Q: What does DFT-r2SCAN give for K1 Mo1 O6 Sb1 (Ima2, orthorhombic)?
A: The hole mass (along a) is 2.1 m_e, the hole mass (along b) is 2.4 m_e and the hole mass (along c) is 3.8 m_e.

Q: What does DFT-r2SCAN give for Nd2 O7 Si2 (P2<sub>1</sub>/c, monoclinic)?
A: The hole mass (at 15° from a) is 2.2 m_e, the hole mass (at 15° from the normal to the ab plane) is 5.7 m_e and the hole mass (along b) is 6.0 m_e.

Q: What does r²SCAN+rVV10 give for Ba1 Br6 In2 Pb1 (R3, rhombohedral)?
A: The hole mass (in the ab plane) is 1.7 m_e and the hole mass (along c) is 2.3 m_e.

Q: What does DFT-r2SCAN give for Bi1 Cu2 O2 S2 Y1 (P4mm, tetragonal)?
A: The hole mass (in the ab plane) is 2.1 m_e and the hole mass (along c) is 3.2 m_e.

Q: What does r²SCAN+rVV10 give for C<sub>10</sub>H<sub>7</sub>F<sub>2</sub>N<sub>3</sub>O (P-1, triclinic)?
A: The hole mass (along a) is 1.1 m_e, the hole mass (at 13° from c) is 34 m_e and the hole mass (at 9° from the normal to the ac plane) is 37 m_e.

Task: estimate the DFT-r2SCAN result for O4 Rh2 Sr1 (Pnma, orthorhombic).
Answer: hole mass (along b) 4.3 m_e, hole mass (along c) 5.3 m_e and hole mass (along a) 11 m_e

Q: What does r²SCAN+U+rVV10 give for Br8 Fe7 O18 Sb10 (P-1, triclinic)?
A: The hole mass (along c) is 8.8 m_e.

Q: What does r²SCAN+rVV10 give for O2 Pt1 Rb5 Se1 (P4/mmm, tetragonal)?
A: The hole mass (in the ab plane) is 4.2 m_e.

Task: estimate the r²SCAN+U+rVV10 result for C<sub>10</sub>H<sub>16</sub>CoO<sub>10</sub> (P-1, triclinic).
Answer: hole mass (at 4° from the normal to the bc plane) 2.8 m_e and hole mass (along b) 10 m_e

Q: What does DFT-r2SCAN give for FeAsP (P2/m)?
A: The hole mass (at 22° from a) is 0.84 m_e, the hole mass (along b) is 1.7 m_e and the hole mass (at 19° from [101]) is 1.7 m_e.

Task: estimate the r²SCAN+U result for Ag1 F4 Ni1 (P2<sub>1</sub>/c, monoclinic).
Answer: hole mass (along b) 2.3 m_e, hole mass (at 20° from the normal to the bc plane) 2.5 m_e and hole mass (at 20° from c) 2.6 m_e

Task: estimate the r²SCAN+U+rVV10 result for CsNiRuBr6 (P312).
Answer: hole mass (in the ab plane) 8.6 m_e and hole mass (along c) 32 m_e

Task: estimate the r²SCAN+rVV10 result for Ge1 P3 Rb5 (Pnma, orthorhombic).
Answer: hole mass (along b) 2.2 m_e, hole mass (along c) 2.8 m_e and hole mass (along a) 9.0 m_e

Q: What does r²SCAN+rVV10 give for Ag2 S2 Se2 Sn1 Sr1 (C2, monoclinic)?
A: The hole mass (along b) is 0.30 m_e, the hole mass (along c) is 0.31 m_e and the hole mass (normal to the bc plane) is 0.95 m_e.

Q: What does r²SCAN+rVV10 give for HgHI (C2)?
A: The hole mass (at 20° from the normal to the bc plane) is 4.0 m_e, the hole mass (along b) is 4.1 m_e and the hole mass (along [10−1]) is 8.0 m_e.

Task: estimate the DFT-r2SCAN result for As1 La1 P4 (P2<sub>1</sub>/m, monoclinic).
Answer: hole mass (at 14° from a) 0.48 m_e, hole mass (at 14° from the normal to the ab plane) 2.4 m_e and hole mass (along b) 2.8 m_e

Q: What does r²SCAN+rVV10 give for Br4 Cl2 Cs2 Hf1 (C2/m, monoclinic)?
A: The hole mass (along b) is 1.0 m_e and the hole mass (along c) is 4.6 m_e.

Task: estimate the r²SCAN+U+rVV10 result for Cl5 K3 Mn1 (I4/mcm, tetragonal).
Answer: hole mass (in the ab plane) 16 m_e and hole mass (along c) 21 m_e

Task: estimate the r²SCAN+rVV10 result for C22H30MnN12O8 (P-1).
Answer: hole mass (along b) 24 m_e

Q: What does DFT-r2SCAN give for Cu1 Li3 Te2 (Ibam, orthorhombic)?
A: The hole mass (along a) is 0.61 m_e, the hole mass (along c) is 0.84 m_e and the hole mass (along b) is 1.0 m_e.

Q: What does DFT-r2SCAN give for O4 Pu1 Zn1 (Pnc2, orthorhombic)?
A: The hole mass (along c) is 2.1 m_e, the hole mass (along b) is 3.2 m_e and the hole mass (along a) is 32 m_e.

Q: What does DFT-r2SCAN give for Ge2 O8 Pa1 Tb1 (I-4m2, tetragonal)?
A: The hole mass (in the ab plane) is 1.2 m_e and the hole mass (along c) is 11 m_e.

Q: What does DFT-r2SCAN give for H8 Mn1 N4 Na2 (P2<sub>1</sub>/c, monoclinic)?
A: The hole mass (at 3° from the normal to the ab plane) is 2.0 m_e and the hole mass (at 3° from a) is 12 m_e.

Task: estimate the DFT-r2SCAN result for Am4 O11 Pa2 (C2, monoclinic).
Answer: hole mass (at 19° from the normal to the bc plane) 16 m_e and hole mass (at 19° from c) 35 m_e